crystal; symmetry; system; theory; calculated band gap [eV]; experiment
CoMg₂Sn; P6₃/mmc; +2% strain applied along the [112̄0] axis; HSE06; 0.00; -
CoW; Pmma; -; LDA+SOC; 0.00; -
AlTe (aluminium monotelluride); C2/m; -; HISS; 0.00; -
C₇Ge₅Ti₂; R3m; lattice parameters set to Ti₂Si₅C₇ values; r²SCAN; 1.02; -
ordered Ti₃In₀.₅Ga₀.₅; P6̄m2; lattice parameters set to Ti₆InBi values; HSE06; 0.00; -
CdO; I4/m; +2.4% uniaxial strain along [100]; DD-r2SCANH; 2.12; unstrained CdO (Fm-3m): optical gap 2.5 eV (direct)
M-type lutetium orthotantalate; C2/c; ε_biax = -2.4% in the (001) plane; r²SCAN; 4.46; -
ordered Cs₀.₅K₀.₅AgO₂; C2; ε_biax = -3% in the (001) plane; B3PW91; 3.10; -
CuPdTa; P6̄m2; lattice parameters set to TaNiCu values; HSE06; 0.00; -
rhombohedral Bi2Se3; R-3m; +1.2% uniaxial strain along [11-20]; r2SCAN+D3(BJ); 0.59; unstrained Bi2Se3 (R-3m): band gap 0.3 eV (298 K)
monoclinic BaBiO3; C2/m; +2% biaxial strain in the (001) plane, other dimensions held; HSE06; 0.65; -
MgAg4Sn; F-43m; on the lattice of MgCu4Sn; PBEsol; 0.00; -